Calculated properties

| Compound | Case | Theory | Remark | Shortest Mg–O bond [Å] | Longest Mg–O bond length [Å] |
|---|---|---|---|---|---|
| pristine MgO (100) facet | surface Mg atom (bonded to 5 O; 2.2 Å below the adsorbate-free surface's top heavy atom) beside intact adsorbed SiHCl3, coverage 0.71 per nm² | r2SCAN+rVV10 | a bond of the surface opens | 2.02 | 2.07 |